crystal, symmetry, method, refractive index in the long-wavelength limit, optical permittivity ε_opt, index of refraction at 589 nm, long-wavelength refractive-index anisotropy, birefringence Δn at 589 nm, V-number, experiment
BaY2F8, "C2/m, monoclinic", r²SCAN shifted to the HSE06 gap, 1.54, 2.38, 1.55, 0.018, 0.019, 100, "refractive index = 1.51 (monoclinic, at 1000 nm, average over directions)"